First-principles data

Ge (P-3m1, trigonal); DFT (PBEsol); unit cell dimension a: 4.017 Å; lattice constant c: 6.603 Å
β-NaFeO2-type MgSiN2; SevenNet-l3i5+D3(BJ) (machine-learned potential); V/N: 10.6 Å³ per atom
Cd2Mg5Hg3S8TeSe (Pm, monoclinic); MACE-MPA-0 (machine-learned potential); formation energy from the elements: -0.81 eV/atom
GeSb2Se4, Bi_{Sb} center (site 2 of 2) in a sheet, 1 out of 8; DFT (PBEsol) (remark: doubtful); work function Φ: 5.65 eV